We ran hybrid DFT (HSE06) on Ca$_{2}$AgIn in P4/mmm and found that its atomic volume is 27.6 Å³/atom.

When Mg$_{2}$Cd$_{3}$S$_{4}$Se in Imm2 (+1.5% biaxial strain parallel to (001)) is calculated with DFT (r2SCAN), the atomic volume is 25.1 Å³/atom.